First-principles data

At the DFT-r2SCAN level, Y$_2$GaCu$_3$O$_6$ (C2/m) shows a CBM effective mass of 0.73 m0.
At the DFT-r2SCAN level, MoPt$_4$ (I4/m) ((001)-plane biaxial strain: -0.5%) shows a cell length a of 6.205 Å, a length of lattice vector c of 3.927 Å, a mass density of 19.25 g cm⁻³, an average nearest-neighbor distance ⟨d$_{NN}$⟩ of 2.744 Å, a shortest bond length from Mo to its first coordination sphere of 2.759 Å and a longest Mo–neighbour distance in the first coordination sphere of 2.774 Å.
At the DFT-r2SCAN level, LuSeF (P4/nmm) shows a lowest zone-centre optic mode frequency (negative when imaginary) of 70.51 cm^-1, an average lattice thermal conductivity at 300 K of 2.873 W m⁻¹ K⁻¹, a phonon thermal conductivity κ$_{ph}$ in the plane normal to c at 300 K of 3.480 W m⁻¹ K⁻¹, a κ$_L$ along the c axis at 300 K of 1.659 W m⁻¹ K⁻¹ and a lattice thermal conductivity (κ$_{xx}$ + κ$_{yy}$ + κ$_{zz}$)/3 at 300 K with one isotope per element of 2.896 W m⁻¹ K⁻¹.
At the DFT-PBEsol level, YTiIrZn (F-43m) shows a lowest zone-centre optic mode frequency (negative when imaginary) of 61.98 cm^-1.
At the HISS level, Ta$_4$Pt (Fmmm) shows a lowest zone-centre optic mode frequency (negative when imaginary) of 13.99 cm^-1.
According to DFT (LDA), Zn$_4$SSe$_2$Te (Pmm2) (+2.4% shear deformation between [100] and [010]) has an energy relative to the unstrained structure of 0.799 meV/atom and a shearing stress (τ) of 0.478 GPa.
According to DFT-r2SCAN, PbNb2O6 (C2/m) (remark: without LO-TO splitting) has a highest optical phonon frequency at Γ of 834 cm^-1.
At the PBEsol+SOC level, CoCu$_2$In$_2$ (P3m1) (under 16 GPa pressure) shows a density of states within about 0.2 eV of the Fermi energy of 0.657 states/eV per atom and a largest local spin magnetic moment μ$_{spin}$ of 0.004 μ_B.